DFT results

compound	space group	system	method	remark	Hall carrier concentration nH at 295 K (from the magnitude of the mean RH) [×10²² cm⁻³]	μ_Hall/ℓ (T = 295 K, MFP ℓ in nm) [cm²/Vs]
orthorhombic YRh3Si2	No. 74	structure optimized with r2SCAN, axes chosen so that b > a > c	r²SCAN + Boltzmann transport with a constant mean free path	this method missed its lab check; so anisotropic that a polycrystal's value can lie far from the mean	0.368	4.52